Simulation summary

| Formula | Symmetry | System | Theory | Remark | Magnetic moment [μB/atom] |
|---|---|---|---|---|---|
| A-Gd$_{2}$O$_{3}$ | - | -2.4% biaxial strain in the (10-10) plane | PBEsol | - | 2.80 |
| CoCu$_{2}$In$_{2}$ | No. 156 | at 4 GPa | PBEsol+SOC | doubtful | 0.04 |
| CdHg2Mn2O5 | R3m | - | PBEsol | - | 0.90 |
| Cu3Nb2O8 | P-1 | - | r2SCAN | not the ground state; doubtful: two programs disagree under PBEsol | 0.23 |
| NiAl$_{2}$S$_{4}$ | No. 12 | on the lattice of NiGa2S4 | BEEF-vdW | - | 0.00 |
| MnRuAuAl | No. 216 | - | LDA | - | 1.01 |
| Ti$_{5}$Ag$_{3}$ | No. 115 | - | r2SCAN+SOC | - | 0.37 |
| CuGeF$_{6}$ | No. 2 | - | r2SCAN-L | - | 0.12 |
| Sc2CoPd | P4/mmm | - | r2SCAN+SOC | - | 0.20 |
| Fe$_{3}$GaAl$_{2}$ | No. 123 | -2.4% biaxial strain in the (001) plane | PBEsol | - | 0.35 |
| ZrCo$_{2}$P$_{2}$ | No. 139 | - | HSE12 | - | 0.34 |
| Cr$_{2}$FeIr$_{9}$ | No. 164 | - | LDA | - | 0.33 |
| BaZrCo$_{2}$ | No. 123 | - | HSE12s | - | 0.59 |
| VC$_{2}$ | No. 191 | on the lattice of VB2 | r2SCAN+SOC | - | 0.23 |
| CuMoO4-III | P-1 | -4.5% biaxial strain in the (010) plane, other dimensions held | HSE06 | not the ground state | 0.17 |
| Rh$_{2}$FeGa | No. 123 | - | r2SCAN | - | 1.08 |